First-principles data

At the DFT (r2SCAN) level, Sc₂Zr₄C₃S₃ (No. 15) shows an occupied S 3p band center relative to the Fermi level of -4.72 eV.
At the r2SCAN+rVV10 level, Bi3Te4 (Cmmm) shows an occupied Te 5p band center relative to the Fermi level of -2.92 eV.
According to r2SCAN+U+rVV10, MnAmI6 (C2/m) has an occupied I 5p band center relative to the Fermi level of -1.64 eV.
At the r2SCAN+rVV10 level, Rb₂Pd₂NpSe₄ (No. 12) shows an occupied Np 5f band center relative to the Fermi level of -0.99 eV, a 4p orbital population per Se atom (occupied states) of 4.6 and an occupied Se 4p band center relative to the Fermi level of -2.97 eV.